According to DFT-HSE06, MnP-type zirconium monotelluride (external pressure of 1 GPa) has a density of states within about 0.2 eV of the Fermi level of 0.310 states/eV per atom.
At the DFT-PBEsol level, Sc4CoCu3 (space group P4/mmm, no. 123) (-3.6% isotropic strain within the (001) plane) shows a density of states within about 0.2 eV of the Fermi level of 0.734 states/eV per atom, a spin polarisation near the Fermi level of 1.16 %, a magnetocrystalline anisotropy (positive for an easy axis) of 0.000 meV/atom, a magnetocrystalline anisotropy per volume (positive for an easy axis) of 0.003 MJ/m³, an orbital moment of the most magnetic element of 0.022 μB and a mean in-plane stress, positive in tension of -4.847 GPa.